Q: What does MACE-MPA-0 (machine-learned potential) give for Y$_4$O (Pm$\bar{3}$m)?
A: The Poisson's ratio (Voigt–Reuss–Hill average) is 0.229.

Q: What does r2SCAN give for Sc2PSe (P4/mmm)?
A: The volume is 19.5 Å³ per atom.

Q: What does r2SCAN give for L10 NiFe (P4/mmm) (+1.5% uniaxial deformation along [100])?
A: The DOS near E$_F$ (about ±0.2 eV) is 0.650 states/eV per atom, the spin polarization around the Fermi energy is -55.98 % and the maximum site-projected spin moment is 2.977 μ_B.
When unstrained Fe0.5Ni0.5 (alloy, Fm-3m) is measured, the ordered moment is 2.6 μB (for Fe, neutron diffraction and magnetometry).

Q: What does r²SCAN+D4 give for wurtzite CdSe (under 8 GPa pressure)?
A: The calculated minimum direct band gap is 1.370 eV.
In experiments on CdSe (hexagonal, P63mc) at ambient pressure, the band gap is 1.74 eV.

Q: What does PBEsol give for Rh$_3$Si (I4/mcm)?
A: The incompressibility is 268 GPa.

Task: estimate the PBEsol result for Pt$_2$NiGa (P4/mmm) ([001]–[100] shear strain: +2.25%).
Answer: calculated band gap 0.00 eV

Q: What does r²SCAN0 give for ZrHf2SSe5 (P3m1) (-0.5% uniaxial strain along [11-20])?
A: The calculated band gap is 1.90 eV.

Task: estimate the PBEsol+DMFT result for MnPt$_7$ (Fm$\bar{3}$m) (remark: not the ground state).
Answer: calculated band gap 0.00 eV

Task: estimate the HSE06 result for MnNiPdO$_6$ (P312) (remark: doubtful: it includes the strain energy of another functional's geometry).
Answer: formation enthalpy -0.80 eV atom⁻¹

Task: estimate the PBEsol+D3 result for Ga2SiTe (I-42d) (remark: without LO-TO splitting).
Answer: highest optical phonon frequency at Γ 415 cm-1

Task: estimate the PBEsol result for Cd4HgSe2Te3 (Imm2).
Answer: wavenumber of the lowest-lying optical phonon at the Brillouin zone centre (negative if imaginary) 21.36 cm-1

Task: estimate the evGW@r²SCAN result for BiSbSSe$_2$ (P3m1) (in the unit cell of InSbSSe$_2$).
Answer: calculated minimum direct band gap 0.328 eV

Q: What does HSE06 give for Sr2Fe2OS2Cl2 (I4/mmm) (+2% uniaxial strain along [001])?
A: The maximum site-projected spin moment is 3.569 μ_B, the strain energy per atom is 1.928 meV/atom and the σ$_{uniaxial}$ (tensile > 0) is 1.558 GPa.

Q: What does GFN1-xTB (tight binding) give for Ge5Si (I-4m2)?
A: The calculated minimum direct band gap is 0.237 eV.

Q: What does PET-OMAD-S (machine-learned potential) give for Li$_2$SnSTe$_2$ (P3m1) (remark: without LO-TO splitting)?
A: The highest optical phonon frequency at Γ is 302 cm-1.

Q: What does SevenNet-0 (machine-learned potential) give for AgCuF$_6$ (R$\bar{3}$) (-1.2% biaxial strain parallel to (11$\bar{2}$0))?
A: The strain energy per atom is 0.689 meV/atom and the average in-plane normal stress (+ tensile, − compressive) is -0.601 GPa.

Q: What does SevenNet-l3i5 (machine-learned potential) give for CdMg$_2$STe$_2$ (C222)?
A: The wavenumber of the lowest-lying optical phonon at the Brillouin zone centre (negative if imaginary) is 27.65 cm-1.

Q: What does LDA give for AlGa$_2$P$_2$Sb (Cm)?
A: The polycrystalline transverse sound velocity is 3.233 km s⁻¹ and the Debye temperature Θ$_D$ from the average sound velocity is 380.1 K.

Q: What does PBEsol give for ZrRh2Ni (P4/mmm)?
A: The C13 is 175.1 GPa, the C33 is 324.2 GPa, the C44 is 131.4 GPa, the Poisson's ratio (Voigt–Reuss–Hill average) is 0.290, the polycrystalline longitudinal elastic wave velocity v$_l$ is 5.929 km s⁻¹ and the polycrystalline transverse sound velocity is 3.225 km s⁻¹.

Task: estimate the PET-OMAD-S (machine-learned potential) result for rutile GeO$_2$ (P4$_2$/mnm) (-2.25% biaxial strain parallel to (110)).
Answer: strain energy per atom 20.20 meV/atom and average in-plane normal stress (+ tensile, − compressive) -15.95 GPa

Task: estimate the HSE06 result for Cr$_2$AlB (P6$_3$/mmc) (+1.6% uniaxial deformation along [11$\bar{2}$0]).
Answer: volume 11.1 Å³ per atom

Q: What does r²SCAN+D3(BJ) give for ordered BiSbS$_{0.5}$Se$_{0.5}$Te$_2$ (Cm)?
A: The wavenumber of the lowest-lying optical phonon at the Brillouin zone centre (negative if imaginary) is 34.31 cm-1.

Q: What does HSE06 give for Ti$_2$VRh (P4/mmm)?
A: The incompressibility is 188 GPa.

Q: What does PBEsol give for Ti$_3$GaC (Cmcm) (-0.8% uniaxial deformation along [001])?
A: The volume is 13.7 Å³ per atom.